Simulation summary

| compound | space group | system | functional | result |
|---|---|---|---|---|
| EuFCl | P4/nmm | +2% uniaxial strain along [001], other dimensions held | r²SCAN | net magnetic moment 2.3 μB per atom |
| PtS4Sn | #109 | - | GGA-PBEsol | formation energy -0.2 eV per atom |
| GaMg3Y4 | #123 | (001) plane strained biaxially by +1.5% | r²SCAN | strain normal to the (001) plane -1.676 % |
| La2RhCuB2N2 | P-4m2 | - | r²SCAN | elastic constant C33 246.3 GPa; elastic constant C44 69.11 GPa; Poisson's ratio (Hill average) 0.308; longitudinal speed of sound in a polycrystal 5.775 km/s; transverse speed of sound in a polycrystal 3.043 km/s; elastic Debye temperature 422.7 K |